Calculated properties

| crystal | symmetry | system | method | remark | N(E) within ~0.2 eV of EF [states/eV per atom] |
|---|---|---|---|---|---|
| (110)-oriented Ca2 In3 Pd2 surface | C2/m | slab thickness = 8.0 Å | MGGAC | doubtful | 0.483 |
| SrNi4Ga2 | I4/mcm | (101) surface, 10.5 Å film | HSE06 | - | 0.445 |
| Ba1 In2 Mg2 Sr2 | R-3m | - | r2SCAN+SOC | - | 0.423 |
| Mg1 Pd4 Sn2 Y1 | R-3m | - | r²SCAN | - | 0.387 |